DFT results

hybrid DFT (HSE06) predicts that the (010) surface of NdP5 in P21/m (ending in NdP over P, from the bulk band edges) (remark: 4f levels left out) has a conduction band minimum below the vacuum level of 3.94 eV.
DFT (r2SCAN) predicts that a (100)-oriented surface of Li2AlO(BO3) in P21/c (terminated by O over Li, from the bulk band edges) has a conduction band minimum below the vacuum level of 1.58 eV.
r2SCAN+rVV10 gives a (001)-oriented MgMoTeO6 surface in P21212 (terminated by 2 O over Mo, from the bulk band edges) a conduction band minimum below the vacuum level of 4.87 eV.
hybrid DFT (HSE06) gives a (31-1)-oriented Ba2Sb2O2Se3 surface in C2/m (terminated by O over Se, from the bulk band edges) a conduction band minimum below the vacuum level of 2.68 eV.